## Sr3Mg2Al4 (C2/m, #12), (110) surface plane, t_film = 8.8 Å
PBEsol results
mean distance to the nearest neighbour: 2.902 Å
distance between the film's outermost nuclei: 7.155 Å
shortest distance between two atoms: 2.590 Å

## Mn2Ga3 (P4/m, #83)
PBEsol results
elastic constant C13: 91.57 GPa
elastic constant C33: 182.1 GPa
elastic constant C44: 74.46 GPa
largest spin moment on one atom: 2.465 μB
Poisson's ratio (Hill average): 0.292
longitudinal speed of sound in a polycrystal: 5.151 km/s

## Y3PdAg2 (P4/mmm), (110) surface, 5.0 Å film
PBEsol results
density of states within about 0.2 eV of the Fermi level: 0.943 states/eV per atom

## AuInSb (P3m1)
PBEsol results
lowest optical phonon at the zone centre (negative if imaginary): 97.00 cm⁻¹

## NaIrPb2O6 (R3, #146), vanadium dopant on a Pb site (site 1 of 2), 1 in every 6 substituted
HSE06 results
density of states within about 0.4 eV of the Fermi level: 0.314 states/eV per atom

## Y6Ga2O (Fm-3m, #225)
vdW-DF2 results
density of states within about 0.4 eV of the Fermi level: 0.906 states/eV per atom

## Cu2Ga4P2SeS3 (C2, #5)
PET-OMAD-S (machine-learned potential) results
transverse speed of sound in a polycrystal: 2.795 km/s
elastic Debye temperature: 346.1 K

## TaN (I41md, #109), (110) surface plane, t_film = 17.4 Å
PBEsol results
surface energy: 3.31 J/m2

## Li6UO6 (R-3m, #166), (10-11) surface plane, t_film = 15.5 Å
HSEsol results
electron affinity: 1.66 eV

## SrPtWO6 (P312, #149), (11-20) surface plane, t_film = 10.5 Å
PBEsol results
remark: doubtful: a missing or small moment may come from starting with too little spin, or none
ionization energy: 5.59 eV

## Mg4ZrAg5 (P4/mmm), (110) surface, 9.0 Å film
mBEEF results
calculated band gap: 0.00 eV

## Ac2O3 (P-3m1, #164), neutral O-site vacancy (4-fold site), 30-atom host supercell, Ac-rich regime
PBEsol results
formation energy: 0.89 eV

## FeCoB2 (Pmc21, #26)
r²SCAN results
net magnetic moment: 0.28 μB/atom

## ordered Hg0.75Zn0.25Te (R3m, #160)
HSEsol results
calculated gap between filled and empty levels: 0.181 eV

## WMoGeSi3 (Cmcm, #63), (010) surface plane, t_film = 11.9 Å
GAM results
remark: doubtful: it includes the strain energy of another functional's geometry
surface energy: 2.98 J/m2

## ordered InAs0.4Sb0.6 (Cm, #8)
PBEsol results
volume: 31.9 Å³/atom

## Sr2MgSb2 (Cmc21, #36)
DD-PBE0 results
calculated band gap: 1.21 eV

## Y3Te2S2 (P-1), neutral Y vacancy (next to 3 S and 3 Te), 35-atom cell, from the pure elements
SOGGA results
remark: doubtful: it includes the strain energy of another functional's geometry
formation energy: 3.50 eV

## Cu2HfS3 (P21/m, #11)
r²SCAN results
hole mass (harmonic mean over directions): 0.567 m_e

## K3CaHP2O8 (C2/m), neutral O vacancy (3-fold site), 30-atom cell
PBEsol results
calculated widest gap near the Fermi level: 3.766 eV
calculated gap between filled and empty levels: 3.766 eV

## IrWO5 (Amm2, #38), neutral O-site vacancy (next to 1 Ir and 1 W), 28-atom supercell, referenced to the pure elements
MS0 results
remark: doubtful: it includes the strain energy of another functional's geometry
formation energy: 3.80 eV

## CsBrF6 (R-3m, #166), Cl dopant on a Br site, 1 in every 4 substituted
PET-OMat-S (machine-learned potential) results
substitution energy: 2.41 eV

## K2CdSbH (P21/m)
r²SCAN results
mean electron effective mass: 0.28 m_e

## CaZnSn (P63mc, #186)
HSE06 results
density of states within about 0.4 eV of the Fermi level: 0.081 states/eV per atom